DFT results

compound & system & functional & remark & transition level above valence band of Ge (+1/0) [eV] & transition level below conduction band of Ge (+1/0) [eV] & transition level above valence band of amorphous HfO2 (+1/0) [eV] & transition level below conduction band of amorphous HfO2 (+1/0) [eV] \\
\hline
O-vacancy defect near the interface between HfO$_{2}$ and Ge(001) & 0.2 Å into the amorphous HfO2 from interface 2, the lower (001) face of Ge against HfO2, at a site bonded to 2 Ge + 1 Hf & HSE06 & one site in one model; one charge is only metastable; includes a wider rearrangement of the stack; the carrier is trapped on other atoms nearby; this method missed its lab check & -0.65 & 1.32 & 1.13 & 4.42 \\